DFT results

Crystal	Symmetry	System	Method	Remark	Result
Cu3 Se2 Ta1 Te2	Cmm2	-	HSE06 hybrid DFT	-	calculated direct band gap 2.37 eV; calculated band gap with SOC 1.74 eV
Al3 Co1 La1 Si1	Pmma	-	r2SCAN meta-GGA	-	density ρ 4.79 g cm⁻³; decomposition energy (negative if stable) 148 meV/atom; cohesive energy 4.46 eV atom⁻¹; DOS at the Fermi level 0.50 per eV per atom
Mg4 O7 Te1 (110)	F-43m	-	r2SCAN meta-GGA	-	VBM depth below vacuum 3.58 eV
As7 O24 Pr1 Ti6	P1	-	HSE06 hybrid DFT	or more, without spin-orbit coupling	HSE06 conduction-band effective mass in the heavy-mass direction 50 m_e
Mg4 N4 Ti1	Cmcm	-	the study of doping limits (r2SCAN, against HSE06's band edges)	-	VBM-referenced Fermi energy at the hole-doping limit 1.35 eV; n-type doping limit below the CBM 0.37 eV; lower of the n-type and p-type doping limits 0.37 eV
Cu2 Mn1 Te3	Pmmn	-	r2SCAN meta-GGA	-	largest site-resolved magnetic moment 3.86 μB; Js 0.27 T; abs((N_↑ − N_↓)/(N_↑ + N_↓)) at EF 63 %; ferromagnetic stabilization energy relative to the lowest competing magnetic order 29 meV per magnetic atom
Ca2Zr2O5Cl2	I4/mmm	-	r2SCAN+rVV10	-	density ρ 3.68 g cm⁻³; decomposition energy (negative if stable) 24 meV/atom; cohesive energy 6.45 eV atom⁻¹
Er1 Ge6 Rh4	I-42m	-	r2SCAN meta-GGA	-	cell volume per atom 17.4 Å^3/atom
Ca1 O6 Sn1 Ti2	Pmn21	-	DFT (PBEsol)	-	shear modulus μ 38 GPa; Young's modulus E 102 GPa
Ge1 In2 N4 Zn1 (100)	Pmn21	-	HSE06, as a correction to r2SCAN+rVV10	from the mean of two faces 1.2 eV apart	ionisation potential at the HSE06 level 6.15 eV; electron affinity χ calculated with HSE06 4.40 eV
GdIr2B2	Fddd	-	r2SCAN meta-GGA	-	ΔEf -0.82 eV atom⁻¹
O36 Pt17 Si1 (10-12)	P-3m1	-	r2SCAN+rVV10	may be polar	surface energy γ 1.17 J/m²
In1 Lu1 O3	Ibca	carriers: electrons	HSE06 hybrid DFT	-	smallest vertical energy difference, up to 5 eV, between the electron band and the next band near the conduction band edge in HSE06 2.58 eV
Nb1 O32 V7 Y8	I-4	-	B3LYP	-	cell volume per atom 12.2 Å^3/atom
Cs2 K2 O5 Te1	P42/mnm	Fe_i defect	r2SCAN meta-GGA	-	relaxation volume Ω_rel of an interstitial iron atom 47.4 Å^3; net cell magnetic moment change ΔM for one added Fe atom 4 μB
B4 Mg2 Ru5 (110)	Pbam	-	r2SCAN meta-GGA	-	work function Φ 4.63 eV